Calculated properties

Within r2SCAN, Al2B5N6P (R3m) ((0001) plane strained biaxially by +1.5%) is found to have an energy relative to the unstrained cell of 6.422 meV/atom and a mean in-plane stress, positive in tension of 8.428 GPa.
Within WC, ordered Sc0.5Al0.5N (P-4m2) ((001) plane strained biaxially by -2%) is found to have an energy relative to the unstrained cell of 5.675 meV/atom and a mean in-plane stress, positive in tension of -3.858 GPa.
Within PBEsol, alpha-zinc diphosphide (P43212) (-1.5% strain applied along the [001] axis) is found to have an energy relative to the unstrained cell of 1.398 meV/atom and a uniaxial stress, positive in tension of -1.529 GPa.
rock-salt BaO (Fm-3m) (+1.2% biaxial strain in the (001) plane) was studied in SevenNet-l3i5 (machine-learned potential), where its energy relative to the unstrained cell equals 2.388 meV/atom and its mean in-plane stress, positive in tension equals 1.401 GPa.
Within LDA, ordered Mg0.5Zn0.5O (C2/m) (-3% strain along [010], no Poisson relaxation) is found to have an energy relative to the unstrained cell of 9.343 meV/atom and a uniaxial stress, positive in tension of -11.19 GPa.
SrY2F8 (C2/m) (-1% strain applied along the [001] axis) was studied in PET-MAD-S 1.6 (machine-learned potential), where its energy relative to the unstrained cell equals 0.590 meV/atom and its uniaxial stress, positive in tension equals -1.447 GPa.
Within r2SCAN, BN (F-43m) (+1.6% biaxial strain in the (110) plane) is found to have an energy relative to the unstrained cell of 9.058 meV/atom and a mean in-plane stress, positive in tension of 15.65 GPa.
Within PBEsol+D3, wurtzite indium(III) phosphide (P63mc) (+1.5% strain along [1-100], no Poisson relaxation) is found to have an energy relative to the unstrained cell of 1.975 meV/atom and a uniaxial stress, positive in tension of 1.636 GPa.
Within PBEsol+D3(BJ), moissanite-6H (silicon carbide) ((10-10) plane strained biaxially by +1%) is found to have an energy relative to the unstrained cell of 3.424 meV/atom and a mean in-plane stress, positive in tension of 5.441 GPa.
Within vdW-DF3-opt2, Be2SSe (P-4m2) (-1% biaxial strain in the (100) plane) is found to have an energy relative to the unstrained cell of 2.227 meV/atom and a mean in-plane stress, positive in tension of -2.033 GPa.
Sn3PtS6Se2 (P3m1) (-2.4% uniaxial strain along [11-20]) was studied in PET-OMat-S+D3(BJ) (machine-learned potential), where its energy relative to the unstrained cell equals 4.801 meV/atom and its uniaxial stress, positive in tension equals -2.940 GPa.
Within r2SCAN, GaAl2P3 (P3m1) (-3.6% biaxial strain in the (0001) plane) is found to have an energy relative to the unstrained cell of 36.50 meV/atom and a mean in-plane stress, positive in tension of -8.282 GPa.
HfZrO (P3m1) (+3.6% shear strain between [0001] and [1-100]) was studied in MACE-MPA-0 (machine-learned potential), where its energy relative to the unstrained cell equals 4.762 meV/atom and its shear stress equals 2.631 GPa.
Within r²SCAN-L, Ba4BiAsO8 (Cmmm) (-0.75% strain applied along the [100] axis) is found to have an energy relative to the unstrained cell of 0.470 meV/atom and a uniaxial stress, positive in tension of -0.962 GPa.
ilmenite-type ZnSiO3 (R-3) (-0.75% uniaxial strain along [1-100]) was studied in rigid-ion Morse (force field), where its energy relative to the unstrained cell equals 0.387 meV/atom and its uniaxial stress, positive in tension equals -1.978 GPa.
Within r²SCAN+D4, Hg3ZnSeTe3 (Pmm2) ((001) plane strained biaxially by +2.4%) is found to have an energy relative to the unstrained cell of 4.439 meV/atom and a mean in-plane stress, positive in tension of 0.907 GPa.
Within PBEsol, Zn2GaPN4 (I-4) ((001) plane strained biaxially by +3%) is found to have an energy relative to the unstrained cell of 13.74 meV/atom and a mean in-plane stress, positive in tension of 6.724 GPa.
corundum-type In2O3 (R-3c) (+1.5% biaxial strain in the (11-20) plane, other dimensions held) was studied in PET-OMAD-S+D3(BJ) (machine-learned potential), where its energy relative to the unstrained cell equals 6.127 meV/atom and its mean in-plane stress, positive in tension equals 5.020 GPa.
Within WC, ZrGeO4 (Cmmm) (-3% biaxial strain in the (001) plane) is found to have an energy relative to the unstrained cell of 25.60 meV/atom and a mean in-plane stress, positive in tension of -12.46 GPa.
Within rVV10, Hf2Zr2S3Se5 (P3m1) ((0001) plane strained biaxially by -1.5%) is found to have an energy relative to the unstrained cell of 4.973 meV/atom and a mean in-plane stress, positive in tension of -2.195 GPa.
Cd4Hg2S3TeSe2 (Cm) (-2.4% biaxial strain in the (001) plane) was studied in r2SCAN, where its energy relative to the unstrained cell equals 8.464 meV/atom and its mean in-plane stress, positive in tension equals -2.021 GPa.
Within PET-MAD-S 1.6 (machine-learned potential), V4WRu (Cmmm) (-2% biaxial strain in the (001) plane) is found to have an energy relative to the unstrained cell of 9.622 meV/atom and a mean in-plane stress, positive in tension of -5.660 GPa.
Pb4SnTe5 (R-3m) (-3% biaxial strain in the (0001) plane, other dimensions held) was studied in r²SCAN+rVV10, where its energy relative to the unstrained cell equals 20.61 meV/atom and its mean in-plane stress, positive in tension equals -3.478 GPa.
delta′-niobium mononitride (+1.6% strain along [0001], no Poisson relaxation) was studied in SevenNet-l3i5 (machine-learned potential), where its energy relative to the unstrained cell equals 4.543 meV/atom and its uniaxial stress, positive in tension equals 8.544 GPa.